{"compound": "AlN", "system": "Cd incorporated on the Al sublattice, charge 0, spin 1/2, about C3v symmetry, nucleus: Al with 4 N at 1.87 to 1.90 Å, 1.9 Å from the atom with the most spin, mean of 3 alike", "method": "hybrid DFT (HSE06)", "²⁷Al quadrupolar coupling constant [MHz]": 5.05, "η_EFG": 0.19, "integrated spin magnetization in the atom's Voronoi volume [electrons]": -0.003, "s-orbital spin population in the atom's PAW sphere [electrons]": -0.002, "p-projected spin magnetization within the atom's PAW sphere [electrons]": -0.004, "d-projected spin magnetization within the atom's PAW sphere [electrons]": 0.003}